Computed values

According to r2SCAN with semicore states, a Zn atom (bonded to 4 O at 1.89 to 2.06 Å) in amorphous InGaZnO4 generated with a cooling rate of 3 K/ps (defect-free, melt-quenched sample 1) (remark: such values missed their lab check; a learned potential made the glass) has a quadrupole coupling C_Q of ⁶⁷Zn of -24.3 MHz.